formula & symmetry & functional & L* & a* & yellowness (b*) & CIELAB chroma \\
\hline
In4GaSn2 & R-3m, #166 & r2SCAN & 90 & 3 & -2 & 3 \\
YIr3P2 & C2/m & r2SCAN & 74 & -2 & 0.00 & 2 \\
HfZnGaAl & Pmmm & r2SCAN & 78 & -3 & -2 & 3 \\
ordered Mg0.5Zn0.5Zr3 & Pm-3, #200 & r2SCAN & 83 & 0.00 & -2 & 2 \\
Ba3In2Sn4 & C2/m, #12 & r2SCAN & 77 & 0.00 & -4 & 4 \\
ScPd4Au & Cmmm & r2SCAN & 80 & -3 & -1 & 3 \\
Ba2AgGa & P4/mmm, #123 & r2SCAN & 72 & 9 & -9 & 13 \\
Ag5Zn4Ga2 & C2/m & r2SCAN & 90 & 0.00 & 3 & 3 \\
Sc2Ni6Ga & C2/m, #12 & r2SCAN & 81 & 1 & 2 & 2 \\
La6Pt13In4 & Im-3m & r2SCAN & 75 & 4 & 2 & 4 \\
Mg4Zn3Sn & P4/mmm, #123 & r2SCAN & 90 & 1 & -2 & 3 \\
BaMgPd2In4 & Amm2, #38 & r2SCAN & 82 & 0.00 & 3 & 3 \\
ZrIr2Zn & P4/mmm & r2SCAN & 78 & -1 & 6 & 6 \\
Sr2PdZn3Ga4 & P-4m2 & r2SCAN & 84 & 3 & 12 & 12 \\
LiY2Ti2O5S2 & Immm, #71 & r2SCAN & 47 & -1 & -8 & 8 \\
LaAlSi & I-4m2, #119 & r2SCAN & 75 & 2 & 3 & 4 \\